amorphous SiO₂ surface with an OH density of 4.1 nm⁻², tricarbonyl(cycloheptatriene)molybdenum adsorbed on a full inhibitor layer of trimethoxy(propyl)silane (bound by Si(nPr)(OMe)3 + H* → SiC5H13O2* + CH4O; 2.8 per nm²), less one molecule per cell,, in-plane cell area 1.45 nm² by transition-state theory on r2SCAN+rVV10 (remark: not checked against measurements; one patch of a glass that a learned potential made; the slab has a lower form; with estimated vibrations) => Arrhenius Ea for molecular desorption at 250 °C 0.84 eV, log10 of the desorption prefactor of the molecularly adsorbed species in s⁻¹ at 250 °C 17.9, log10 of the rate coefficient for molecular desorption in s⁻¹ at 150 °C 7.9, log10 of the rate coefficient for molecular desorption in s⁻¹ at 250 °C 9.9, log10 of the rate coefficient for molecular desorption in s⁻¹ at 350 °C 11.2
amorphous Al₂O₃ surface with an OH density of 7.2 nm⁻², MoCl5 adsorbed on a full inhibitor layer of benzotriazole (bound by benzotriazole + OH* → C6H4N3* + H2O; 3.6 per nm²), less one molecule per cell,, in-plane cell area 1.11 nm² by transition-state theory on HSE06-D3(BJ)//r2SCAN+rVV10 (remark: not checked against measurements; one patch of a glass that a learned potential made; the slab has a lower form; with estimated vibrations) => Arrhenius Ea for molecular desorption at 400 °C 1.49 eV, log10 of the rate coefficient for molecular desorption in s⁻¹ at 250 °C 4.5, log10 of the rate coefficient for molecular desorption in s⁻¹ at 400 °C 7.7, log10 of the rate coefficient for molecular desorption in s⁻¹ at 550 °C 9.7
amorphous HfO2 with 6.7 OH per nm², bis(cyclopentadienyl)dimethylhafnium adsorbed on a full inhibitor layer of bis(dimethylamino)dimethylsilane (bound by SiMe2(NMe2)2 + H* → SiC4H12N* + C2H7N; 1.7 per nm²), 1.19 nm² cell by transition-state theory on ωB97M-V//r2SCAN+rVV10 (remark: not checked against measurements; one patch of a glass that a learned potential made; with estimated vibrations) => Arrhenius Ea for molecular desorption at 250 °C 0.65 eV, log10 of the rate coefficient for molecular desorption in s⁻¹ at 150 °C 10.1, log10 of the rate coefficient for molecular desorption in s⁻¹ at 250 °C 11.6, log10 of the rate coefficient for molecular desorption in s⁻¹ at 350 °C 12.6
pristine W(110), MoOCl4 adsorbed on a full inhibitor layer of butylphosphonic acid (bound by BuPO3H2 → PC4H10O3* + ½ H2; 5.4 per nm²), in-plane cell area 1.48 nm² by transition-state theory on rev-vdW-DF2//r2SCAN+rVV10 (remark: not checked against measurements; each molecule is taken to wait as the bound ion; the adsorbed precursor is ionized, so this holds only at about one per cell; with estimated vibrations) => Arrhenius Ea for molecular desorption at 400 °C 1.80 eV, log10 of the rate coefficient for molecular desorption in s⁻¹ at 250 °C -0.8, log10 of the rate coefficient for molecular desorption in s⁻¹ at 400 °C 3.1, log10 of the rate coefficient for molecular desorption in s⁻¹ at 550 °C 5.5